crystal & space group & case & functional & remark & result \\
\hline
SnPb5SeTe5 & Cm, #8 & - & GGA-PBEsol & doubtful & hole effective mass m_h* harmonically averaged over directions 0.090 m₀ \\
Bi2InS4I & C2/m & - & BLYP & - & hole effective mass m_h* harmonically averaged over directions 0.719 m₀ \\
W2Mo2SeTe7 & P3m1 & +1% uniaxial strain along [1-100] & GLLB-SC & - & hole effective mass m_h* harmonically averaged over directions 1.493 m₀ \\
BaSr2CaS4 & Cmmm, #65 & -3% (001) biaxial strain, out-of-plane dimension fixed & TPSS & - & hole effective mass m_h* harmonically averaged over directions 0.534 m₀ \\
RbTaCl6 & R-3m, #166 & - & SCAN & - & hole effective mass m_h* harmonically averaged over directions 2.182 m₀ \\
Ba3AsClBr2 & P4/mmm, #123 & - & r²SCAN & - & hole effective mass m_h* harmonically averaged over directions 0.377 m₀; G_VRH 16.28 GPa; VRH-averaged elastic modulus E 41.01 GPa; C11 70.11 GPa; C12 8.66 GPa \\
Cd3BiCl3 & Pm, #6 & - & r2SCAN+D4 & doubtful: the cells may differ in a second way, such as a distortion that only some of them made, so their differences needn't come from the stated change & hole effective mass m_h* harmonically averaged over directions 0.264 m₀ \\
Mg2HgS2Te & Cmc21, #36 & - & r²SCAN & - & hole effective mass m_h* harmonically averaged over directions 0.502 m₀ \\